Relaxed structures from a DFT study of interstitial O near the interface of amorphous HfO2 on amorphous In3GaZn2O8

They can include metastable forms and reference structures, such as a clean host or a free molecule. Learned potentials proposed many of the starting structures, and made any amorphous part.

A periodic cell (Ga10Hf40In30O161Zn20, charge -1, net moment 1 μB), relaxed in r2SCAN:
261
Lattice="11 0 0 0 11 0 0 0 26.6804" pbc="T T T"
O 4.371 5.718 0.31
In 1.776 9.246 0.278
O 5.067 0.03 0.538
O 3.538 8.268 0.716
Ga 0.871 4.088 0.752
O 10.528 5.378 0.893
In 9.665 1.837 0.954
Zn 5.086 1.921 1.1
O 0.481 7.746 1.105
O 7.043 5.312 1.413
Zn 6.969 7.395 1.401
O 7.452 9.64 1.456
O 8.921 7.348 1.574
In 9.668 9.387 1.808
O 0.611 2.611 1.91
O 0.751 10.186 1.91
In 1.901 0.954 1.994
O 1.967 5.048 2.011
In 4.915 9.527 2.019
In 3.704 6.51 2.085
Zn 7.266 0.46 2.174
In 8.923 5.259 2.328
O 3.58 2.195 2.427
Ga 0.791 6.475 2.435
O 9.271 0.394 2.472
O 6.464 2.369 2.463
Zn 5.99 4.222 2.58
O 9.168 3.184 2.744
O 5.454 7.59 2.682
O 3.161 10.45 2.917
Zn 3.04 3.83 3.334
O 2.187 7.357 3.299
O 4.583 5.075 3.507
O 5.879 10.833 3.479
O 10.567 5.894 3.67
Zn 4.301 0.899 3.802
In 1.652 9.266 3.786
Zn 7.76 2.397 3.944
O 10.356 9.066 3.899
In 10.974 3.354 3.979
O 0.69 1.241 4.242
O 7.919 5.612 4.187
In 9.955 0.078 4.535
In 9.293 7.354 4.67
In 5.641 6.764 4.75
O 8.035 0.689 4.932
O 1.853 3.767 4.858
O 7.389 8.1 4.875
O 4.679 8.791 4.881
In 6.553 9.895 5.3
O 3.518 1.234 5.473
O 7.014 3.09 5.639
O 9.755 3.639 5.629
Ga 8.038 4.663 5.792
O 1.915 9.222 5.856
O 3.746 6.668 5.976
In 1.539 1.315 6.205
In 2.521 5.084 6.342
O 6.28 5.507 6.304
O 10.714 0.062 6.531
O 9.95 7.942 6.554
Ga 3.446 8.382 6.55
Zn 5.48 3.595 6.846
In 7.614 1.426 6.91
O 4.817 9.677 6.898
Ga 4.237 0.44 6.967
Zn 0.346 9.191 6.989
O 7.478 10.354 7.163
O 5.572 1.583 7.441
O 8.752 5.356 7.396
O 0.91 5.506 7.506
O 3.763 4.01 7.558
In 10.461 3.979 7.678
O 2.674 0.462 7.911
O 0.806 2.328 7.92
Ga 9.108 7.095 7.906
O 9.028 2.307 8.094
Zn 6.433 6.032 8.12
O 2.91 8.087 8.45
In 10.302 0.579 8.561
O 7.508 7.59 8.717
O 6.345 4.06 8.778
O 0.506 9.753 8.891
Zn 1.347 6.698 8.977
In 6.983 9.705 9.055
O 10.336 7.025 9.28
Zn 2.096 2.054 9.369
In 2.622 9.967 9.445
Zn 5.41 1.329 9.45
In 4.342 4.428 9.566
O 4.886 10.42 9.631
O 7.265 1.161 9.743
O 5.311 6.386 9.732
O 9.043 10.024 9.717
In 7.984 3.321 9.789
O 9.977 4.244 9.808
O 3.983 2.436 9.941
O 2.656 5.625 10.16
Ga 10.486 8.78 10.272
O 10.413 1.224 10.515
In 3.696 7.391 10.539
O 2.273 0.516 10.762
Ga 9.748 5.915 10.789
O 1.238 7.866 10.751
In 6.954 7.074 11.022
O 6.566 9.1 11.106
O 1.625 3.019 11.17
O 7.951 5.265 11.179
In 8.537 0.54 11.263
O 9.112 7.667 11.342
In 10.591 3.053 11.625
O 3.455 9.131 11.583
Ga 5.079 10.124 11.587
O 8.477 2.683 11.802
Zn 0.729 0.38 11.85
In 3.532 1.948 11.966
O 4.025 4.091 12.096
In 2.026 4.864 12.057
O 10.801 9.68 12.063
O 10.844 5.253 12.167
O 5.4 0.892 12.251
O 5.257 6.817 12.458
In 1.373 8.339 12.781
Zn 8.08 4.244 12.923
O 8.038 10.663 13.038
In 9.122 8.782 13.122
O 10.793 1.494 13.163
Ga 4.974 5.161 13.212
O 2.233 6.472 13.444
O 2.597 0.997 13.59
O 5.171 9.844 13.654
O 6.395 4.16 13.763
O 1.205 3.896 13.926
O 10.684 7.564 13.924
Zn 5.8 8.014 13.945
O 7.665 7.677 14.036
Hf 6.345 0.41 14.202
O 9.258 4.641 14.402
Hf 0.079 5.648 14.378
Zn 3.369 10.371 14.36
Zn 9.774 0.714 14.702
Hf 1.171 2.044 14.69
O 2.248 8.776 14.697
O 4.329 5.324 14.974
O 5.22 1.952 15.072
O 8.064 0.443 15.394
Hf 3.108 6.966 15.377
O 0.468 10.935 15.386
Zn 8.317 6.725 15.528
O 10.42 2.419 15.687
Hf 5.832 3.924 15.733
O 4.879 7.978 15.669
O 1.527 5.828 15.949
O 2.464 2.407 16.219
O 5.823 10.764 16.152
O 10.037 5.991 16.257
O 3.102 10.756 16.306
O 7.506 2.833 16.356
Hf 9.277 3.906 16.404
O 6.973 5.468 16.361
Hf 1.363 9.747 16.669
Hf 4.345 1.243 16.826
O 7.655 7.96 17.028
Hf 5.815 8.94 17.177
Hf 7.801 0.951 17.316
O 4.682 3.428 17.32
O 2.501 7.84 17.308
O 10.806 8.313 17.388
O 0.126 4.113 17.61
Hf 0.644 6.442 17.694
O 9.492 10.705 17.657
Hf 2.011 3.338 17.906
O 8.636 4.663 18.204
O 5.95 1.294 18.295
O 9.227 2.081 18.285
Hf 7.094 6.035 18.328
Hf 9.04 8.83 18.328
O 5.316 7.398 18.416
O 4.505 9.904 18.52
O 7.231 10.047 18.504
O 1.293 10.681 18.479
O 3.369 1.911 18.666
O 2.195 5.181 18.748
O 0.896 2.144 19.124
Hf 10.486 0.572 19.24
O 5.99 4.836 19.331
Hf 5.25 3.02 19.425
Hf 10.049 3.682 19.435
Hf 3.609 8.157 19.353
O 10.686 5.876 19.518
O 8.36 7.201 19.479
O 1.488 7.72 19.742
O 10.013 9.499 20.003
Hf 5.915 10.709 20.026
Hf 2.511 0.682 20.073
O 6.833 2.45 20.498
O 4.529 1.044 20.713
O 9.833 1.949 20.727
O 8.715 4.513 20.726
Hf 1.539 5.782 20.654
O 3.64 6.598 20.656
O 2.736 9.714 20.721
O 5.109 9.053 20.911
O 0.654 0.191 21.008
O 0.493 3.999 21.046
O 4.3 3.7 21.124
Hf 9.31 6.355 21.139
Hf 0.721 9.083 21.19
O 7.353 10.67 21.375
O 2.317 1.932 21.707
O 0.117 6.988 21.89
Hf 7.51 3.478 21.995
Hf 0.336 2.151 22.087
O 8.053 7.625 22.084
Hf 4.425 5.502 22.201
O 6.437 5.203 22.378
O 2.286 5.643 22.538
Hf 4.169 2.15 22.639
Hf 3.934 9.143 22.588
Hf 8.242 9.541 22.653
O 1.99 8.572 22.813
O 10.254 9.411 22.798
O 4.222 0.042 23.114
O 8.885 5.37 23.079
O 6.209 2.355 23.254
O 8.912 2.617 23.291
O 4.832 7.374 23.271
O 4.057 4.057 23.602
O 0.631 0.678 23.728
O 0.459 3.256 23.815
Hf 7.293 6.591 23.807
Hf 1.382 6.877 23.829
O 7.322 8.655 24.248
O 8.643 10.929 24.261
O 3.239 1.847 24.553
Hf 9.748 4.213 24.551
Hf 7.537 1.714 24.696
Hf 10.54 10.249 24.698
O 6.163 0.181 24.935
O 10.97 5.906 24.9
O 3.783 9.207 24.857
O 5.791 5.78 24.989
O 2.836 6.306 25.043
O 0.628 8.509 25.24
Hf 4.157 0.13 25.277
Hf 1.201 1.896 25.273
O 8.074 3.514 25.507
O 8.449 6.273 25.482
Hf 3.892 4.298 25.574
Hf 4.522 7.381 25.588
Hf 7.327 9.873 26.065
O 10.866 0.569 26.205
O 10.634 3.121 26.195
O 9.335 9.148 26.214
O 5.326 3.104 26.285
O 2.2 3.516 26.285
Zn 6.759 4.661 26.321
Hf 10.078 7.11 26.357
O 2.403 0.32 26.499
O 6.108 8.264 26.506
O 7.949 0.967 26.666

A periodic cell (Ga10Hf40In30O161Zn20), relaxed in r2SCAN:
261
Lattice="11 0 0 0 11 0 0 0 26.6804" pbc="T T T"
In 1.759 9.242 0.249
O 4.316 5.762 0.343
O 5.036 0.137 0.485
Ga 0.834 4.089 0.747
O 3.538 8.287 0.767
In 9.625 1.861 0.946
O 10.492 5.385 0.914
Zn 5.026 1.99 1.101
Zn 7.056 7.393 1.142
O 0.503 7.728 1.071
O 7.058 5.292 1.367
O 7.354 9.682 1.445
O 8.932 7.371 1.567
In 9.598 9.422 1.788
O 0.562 2.607 1.901
In 4.863 9.658 1.904
O 0.688 10.181 1.878
In 1.847 0.953 1.983
O 1.926 5.039 2
In 3.635 6.521 2.147
Zn 7.211 0.496 2.195
O 3.532 2.186 2.415
In 8.879 5.258 2.362
Ga 0.713 6.443 2.411
O 9.217 0.418 2.46
O 6.438 2.38 2.459
Zn 5.923 4.238 2.483
O 5.78 7.119 2.622
O 9.138 3.19 2.782
O 3.094 10.467 2.935
Zn 2.988 3.802 3.322
O 2.076 7.316 3.327
O 4.885 8.124 3.34
O 4.539 5.013 3.521
O 5.795 10.848 3.506
O 10.482 5.923 3.672
In 1.54 9.244 3.698
Zn 4.213 0.914 3.838
O 10.239 9.082 3.88
Zn 7.704 2.419 3.967
In 10.969 3.362 3.995
O 0.673 1.256 4.247
O 7.88 5.579 4.274
In 9.928 0.112 4.517
In 9.213 7.372 4.687
O 1.821 3.902 4.827
In 5.763 6.519 4.782
O 7.997 0.673 4.939
O 7.256 8.061 4.94
In 6.584 9.933 5.257
O 3.478 1.365 5.502
O 7.04 3.06 5.694
O 9.79 3.624 5.669
O 3.833 6.843 5.772
O 1.838 9.267 5.754
Ga 8.094 4.603 5.883
In 1.519 1.178 6.226
In 2.591 5.21 6.261
O 4.706 9.704 6.297
O 6.32 5.438 6.435
O 10.655 0.035 6.518
Ga 3.34 8.441 6.528
O 9.9 7.919 6.563
Ga 4.235 0.4 6.897
Zn 5.485 3.548 6.91
In 7.618 1.385 6.961
Zn 0.315 9.164 6.977
O 7.409 10.316 7.175
O 5.553 1.542 7.425
O 3.799 4.172 7.541
O 8.816 5.295 7.471
O 0.995 5.514 7.498
In 10.565 3.962 7.692
O 2.709 0.296 7.893
O 0.838 2.247 7.935
Ga 9.142 7.039 7.949
O 9.057 2.3 8.094
Zn 6.38 6.024 8.229
O 2.834 8.088 8.275
In 10.312 0.565 8.568
O 6.319 4.045 8.845
O 7.536 7.538 8.767
O 0.489 9.747 8.861
Zn 1.463 6.719 8.979
In 7.014 9.662 9.082
O 10.409 7.006 9.297
Zn 5.402 1.288 9.428
Zn 2.132 1.927 9.353
In 2.629 9.794 9.516
In 4.301 4.443 9.588
O 4.947 10.355 9.597
O 7.271 1.154 9.709
O 9.046 10.008 9.722
In 8.008 3.32 9.77
O 10.032 4.219 9.816
O 5.27 6.413 9.847
O 3.979 2.42 9.902
O 2.64 5.642 10.243
Ga 10.505 8.783 10.258
O 10.42 1.186 10.526
O 2.304 0.443 10.743
O 1.338 8.012 10.712
Ga 9.793 5.893 10.789
In 7.009 7.06 11.024
In 3.749 7.199 11.098
O 1.647 2.953 11.197
O 7.999 5.248 11.18
O 6.644 9.093 11.168
In 8.522 0.53 11.253
O 9.164 7.65 11.344
In 10.597 3.018 11.599
O 3.537 9.15 11.626
Ga 5.144 10.119 11.568
Zn 0.757 0.375 11.85
O 8.482 2.666 11.782
In 3.553 1.909 11.939
O 4.054 4.071 12.089
In 2.024 4.784 12.114
O 10.801 9.684 12.078
O 5.43 0.882 12.235
O 10.864 5.231 12.188
O 5.381 6.769 12.548
In 1.352 8.35 12.79
Zn 8.056 4.202 12.908
In 9.137 8.785 13.114
O 8.076 10.685 13.059
O 10.819 1.501 13.16
O 2.572 6.584 13.206
Ga 4.982 5.103 13.259
O 2.61 0.988 13.579
O 5.216 9.851 13.687
O 6.399 4.102 13.799
O 10.719 7.506 13.886
O 1.23 3.925 13.969
Zn 5.87 8.042 13.995
O 7.721 7.68 14.063
Hf 6.362 0.425 14.217
Zn 3.389 10.361 14.337
O 9.203 4.593 14.419
Hf 10.982 5.591 14.385
Zn 9.776 0.716 14.678
Hf 1.183 2.028 14.695
O 2.242 8.771 14.685
O 4.314 5.296 14.998
O 5.202 1.938 15.094
Hf 3.14 6.987 15.347
O 8.076 0.457 15.403
O 0.478 10.94 15.383
Zn 8.291 6.71 15.569
O 10.434 2.425 15.673
O 4.896 7.977 15.681
Hf 5.817 3.905 15.77
O 1.493 5.913 15.847
O 2.466 2.383 16.229
O 5.856 10.772 16.182
O 10.003 5.96 16.263
O 3.117 10.727 16.29
O 7.482 2.82 16.385
Hf 9.26 3.866 16.435
O 6.941 5.465 16.384
Hf 1.368 9.741 16.664
Hf 4.341 1.214 16.845
O 7.648 7.959 17.041
Hf 5.818 8.948 17.201
Hf 7.791 0.933 17.324
O 4.653 3.425 17.348
O 2.513 7.835 17.297
O 10.806 8.302 17.374
O 0.145 4.123 17.597
Hf 0.65 6.431 17.663
O 9.485 10.699 17.659
Hf 2.03 3.331 17.909
O 9.248 2.095 18.244
O 8.627 4.66 18.22
O 5.946 1.29 18.316
Hf 7.077 6.034 18.348
Hf 9.045 8.822 18.33
O 5.312 7.404 18.432
O 4.494 9.918 18.526
O 7.23 10.04 18.523
O 1.296 10.676 18.472
O 3.367 1.892 18.674
O 2.196 5.196 18.723
O 0.903 2.146 19.119
Hf 10.493 0.577 19.222
Hf 3.596 8.161 19.348
Hf 5.239 3.015 19.437
Hf 10.055 3.691 19.432
O 5.98 4.836 19.354
O 10.684 5.884 19.506
O 8.352 7.202 19.484
O 1.482 7.729 19.735
O 10.008 9.498 20.002
Hf 5.912 10.72 20.037
Hf 2.51 0.68 20.08
O 6.834 2.464 20.495
Hf 1.532 5.789 20.638
O 4.527 1.061 20.725
O 9.833 1.95 20.698
O 8.73 4.518 20.743
O 3.627 6.608 20.657
O 2.73 9.714 20.724
O 5.106 9.066 20.921
O 0.647 0.193 21
O 0.496 4.001 21.035
O 4.284 3.711 21.133
Hf 9.299 6.367 21.138
Hf 0.712 9.088 21.183
O 7.355 10.704 21.374
O 2.304 1.936 21.705
O 0.105 6.993 21.885
Hf 7.484 3.508 21.986
Hf 0.322 2.15 22.071
O 8.035 7.637 22.078
Hf 4.404 5.515 22.206
O 6.414 5.23 22.386
O 2.265 5.65 22.533
Hf 4.148 2.17 22.64
Hf 3.916 9.149 22.582
Hf 8.236 9.552 22.633
O 1.971 8.576 22.812
O 10.245 9.42 22.792
O 4.194 0.047 23.107
O 8.858 5.4 23.097
O 6.189 2.38 23.243
O 8.905 2.624 23.25
O 4.806 7.389 23.284
O 4.037 4.077 23.617
O 0.614 0.684 23.721
O 0.449 3.259 23.802
Hf 7.263 6.626 23.808
Hf 1.347 6.883 23.809
O 7.305 8.69 24.233
O 8.629 10.941 24.248
O 3.209 1.857 24.547
Hf 9.747 4.207 24.516
Hf 7.529 1.726 24.654
Hf 10.523 10.263 24.689
O 6.139 0.204 24.897
O 10.936 5.91 24.894
O 3.72 9.218 24.878
O 5.759 5.82 25.012
O 2.796 6.32 25.046
Hf 4.122 0.149 25.247
O 0.591 8.512 25.226
Hf 1.175 1.905 25.268
O 8.06 3.527 25.459
O 8.394 6.358 25.508
Hf 3.844 4.342 25.586
Hf 4.474 7.393 25.597
Hf 7.316 9.931 26.026
O 10.835 0.591 26.195
O 10.603 3.141 26.184
O 9.311 9.179 26.226
O 5.29 3.17 26.302
O 2.17 3.517 26.285
Zn 6.746 4.651 26.275
Hf 10.074 7.125 26.35
O 2.369 0.309 26.49
O 6.049 8.346 26.473
O 7.929 0.99 26.631

A periodic cell (Ga10Hf40In30O161Zn20), relaxed in r2SCAN:
261
Lattice="11 0 0 0 11 0 0 0 26.6804" pbc="T T T"
In 1.775 9.23 0.234
O 4.356 5.744 0.355
O 5.081 10.96 0.538
Ga 0.828 4.068 0.747
O 3.514 8.251 0.744
In 9.63 1.815 0.932
O 10.514 5.393 0.912
Zn 5.148 1.822 1.098
O 0.423 7.79 1.091
O 6.996 5.278 1.421
Zn 6.833 7.25 1.391
O 7.624 9.913 1.384
O 8.875 7.353 1.472
In 9.75 9.377 1.762
O 0.594 2.579 1.901
O 0.76 10.191 1.895
In 1.913 0.944 1.955
O 1.901 5.033 2.012
In 3.588 6.453 2.14
In 4.827 9.491 2.07
In 8.879 5.293 2.337
O 6.972 9.004 2.32
O 3.591 2.154 2.408
Ga 0.682 6.456 2.398
O 9.307 0.416 2.491
O 6.501 2.321 2.484
Zn 5.894 4.127 2.486
Zn 7.283 0.489 2.56
O 9.169 3.226 2.743
O 5.181 7.531 2.912
O 3.119 10.425 2.999
Zn 2.994 3.755 3.323
O 2.05 7.329 3.306
O 4.553 4.946 3.512
O 5.737 10.831 3.636
O 10.444 5.978 3.667
In 1.536 9.242 3.739
Zn 4.184 0.921 3.887
O 10.243 9.084 3.882
Zn 7.8 2.547 3.996
In 10.978 3.353 3.985
O 7.83 5.616 4.226
O 0.685 1.273 4.288
In 9.948 0.117 4.533
In 5.683 6.553 4.718
In 9.167 7.403 4.687
O 1.813 3.934 4.806
O 8 0.703 4.895
O 7.213 8.035 5.086
In 6.59 9.926 5.338
O 3.46 1.395 5.545
O 9.739 3.649 5.624
O 7.016 3.101 5.683
O 3.769 6.894 5.737
O 1.823 9.309 5.792
Ga 8.036 4.673 5.864
In 2.559 5.242 6.248
In 1.505 1.175 6.262
O 6.261 5.476 6.394
O 4.699 9.715 6.362
O 10.628 0.043 6.539
O 9.882 7.946 6.559
Ga 3.318 8.466 6.566
Ga 4.224 0.422 6.93
In 7.606 1.436 6.932
Zn 5.451 3.578 6.894
Zn 0.292 9.176 7.003
O 7.447 10.373 7.2
O 5.549 1.572 7.427
O 8.786 5.33 7.443
O 3.772 4.21 7.531
O 0.961 5.528 7.487
In 10.527 3.978 7.668
O 2.696 0.312 7.924
O 0.811 2.267 7.944
Ga 9.115 7.069 7.942
O 9.038 2.328 8.085
Zn 6.34 6.064 8.191
O 2.812 8.094 8.303
In 10.274 0.581 8.578
O 6.304 4.079 8.822
O 7.508 7.566 8.756
O 0.469 9.768 8.879
Zn 1.433 6.721 8.983
In 7.002 9.69 9.095
O 10.383 7.026 9.289
Zn 5.398 1.318 9.438
Zn 2.103 1.95 9.368
In 2.606 9.808 9.537
In 4.286 4.462 9.576
O 4.948 10.384 9.597
O 7.264 1.194 9.725
O 9.027 10.029 9.739
In 7.984 3.349 9.769
O 10.009 4.241 9.803
O 5.247 6.433 9.831
O 3.963 2.441 9.899
O 2.62 5.651 10.24
Ga 10.486 8.797 10.268
O 10.405 1.206 10.531
O 1.309 8.016 10.723
O 2.29 0.462 10.755
Ga 9.775 5.908 10.784
In 6.987 7.071 11.009
In 3.73 7.207 11.097
O 1.63 2.968 11.198
O 7.979 5.263 11.176
O 6.627 9.101 11.173
In 8.508 0.56 11.269
O 9.146 7.662 11.342
In 10.582 3.038 11.599
O 3.522 9.164 11.607
Ga 5.131 10.133 11.571
O 8.472 2.692 11.785
Zn 0.74 0.389 11.857
In 3.544 1.924 11.941
O 4.04 4.082 12.091
In 2.011 4.797 12.114
O 10.784 9.698 12.087
O 5.419 0.895 12.238
O 10.849 5.244 12.183
O 5.367 6.774 12.541
In 1.333 8.359 12.797
Zn 8.04 4.224 12.911
In 9.117 8.794 13.113
O 8.056 10.694 13.06
O 10.804 1.513 13.163
O 2.564 6.595 13.2
Ga 4.97 5.111 13.262
O 2.601 0.999 13.58
O 5.199 9.857 13.678
O 6.386 4.109 13.802
O 10.701 7.516 13.888
O 1.218 3.934 13.966
Zn 5.859 8.049 13.985
O 7.709 7.686 14.067
Hf 6.353 0.425 14.224
Zn 3.376 10.372 14.339
O 9.194 4.602 14.417
Hf 10.973 5.601 14.386
Zn 9.772 0.716 14.687
Hf 1.174 2.037 14.695
O 2.235 8.777 14.684
O 4.306 5.3 15.002
O 5.198 1.939 15.097
Hf 3.137 6.995 15.348
O 8.072 0.446 15.409
O 0.477 10.944 15.384
Zn 8.286 6.711 15.567
O 10.425 2.424 15.673
O 4.897 7.979 15.677
Hf 5.811 3.906 15.774
O 1.489 5.92 15.839
O 2.461 2.378 16.228
O 5.845 10.764 16.175
O 10.003 5.962 16.262
O 3.113 10.724 16.294
O 7.479 2.818 16.384
Hf 9.256 3.87 16.429
O 6.94 5.462 16.386
Hf 1.363 9.743 16.669
Hf 4.338 1.209 16.847
O 7.653 7.954 17.043
Hf 5.823 8.941 17.199
Hf 7.797 0.933 17.329
O 2.517 7.833 17.294
O 4.642 3.423 17.351
O 10.811 8.298 17.377
O 0.155 4.12 17.587
Hf 0.66 6.428 17.663
O 9.495 10.695 17.664
Hf 2.039 3.326 17.911
O 9.251 2.09 18.247
O 8.636 4.657 18.211
O 5.944 1.284 18.31
Hf 9.051 8.817 18.331
Hf 7.085 6.027 18.35
O 5.319 7.395 18.431
O 4.504 9.908 18.527
O 7.236 10.039 18.513
O 1.299 10.674 18.478
O 3.369 1.88 18.679
O 2.205 5.192 18.722
O 0.904 2.146 19.122
Hf 10.498 0.571 19.23
Hf 5.241 3.007 19.44
Hf 10.069 3.683 19.422
O 5.988 4.824 19.352
Hf 3.608 8.153 19.353
O 10.698 5.874 19.5
O 8.366 7.193 19.48
O 1.497 7.72 19.732
O 10.015 9.485 20.009
Hf 5.918 10.717 20.031
Hf 2.515 0.674 20.094
O 6.841 2.44 20.483
Hf 1.546 5.782 20.643
O 4.532 1.046 20.734
O 9.837 1.948 20.702
O 8.728 4.506 20.714
O 3.638 6.599 20.666
O 2.744 9.707 20.725
O 5.122 9.059 20.921
O 0.652 0.185 21.005
O 0.498 4.001 21.038
O 4.291 3.695 21.14
Hf 9.324 6.345 21.128
Hf 0.73 9.073 21.184
O 7.382 10.685 21.348
O 2.311 1.931 21.717
O 0.129 6.978 21.88
Hf 7.509 3.482 21.97
Hf 0.325 2.152 22.079
O 8.048 7.605 22.063
Hf 4.409 5.493 22.215
O 6.424 5.193 22.383
O 2.281 5.625 22.541
Hf 3.944 9.127 22.591
Hf 8.257 9.523 22.596
Hf 4.161 2.149 22.656
O 2.001 8.553 22.809
O 10.267 9.389 22.782
O 4.194 0.029 23.125
O 8.876 5.368 23.058
O 6.208 2.36 23.225
O 8.934 2.613 23.247
O 4.85 7.36 23.276
O 4.062 4.054 23.636
O 0.621 0.685 23.714
O 0.457 3.26 23.811
Hf 7.26 6.585 23.775
Hf 1.385 6.867 23.828
O 7.282 8.666 24.195
O 8.633 10.903 24.194
Hf 9.744 4.223 24.525
Hf 7.568 1.709 24.633
O 3.229 1.838 24.569
Hf 10.537 10.243 24.672
O 6.142 0.214 24.895
O 10.964 5.901 24.898
O 3.778 9.192 24.876
O 5.781 5.795 25.025
O 2.845 6.319 25.055
O 0.628 8.511 25.216
Hf 4.144 0.119 25.279
Hf 1.187 1.901 25.26
O 8.054 3.516 25.45
O 8.425 6.26 25.446
Hf 3.874 4.315 25.607
Hf 4.526 7.385 25.633
Hf 7.308 9.897 25.944
O 10.876 0.555 26.191
O 10.6 3.12 26.19
O 9.316 9.154 26.152
O 2.173 3.523 26.282
Zn 6.759 4.635 26.298
Hf 10.026 7.119 26.328
O 5.291 3.14 26.382
O 2.408 0.305 26.513
O 7.995 0.952 26.547
O 6.134 8.315 26.545
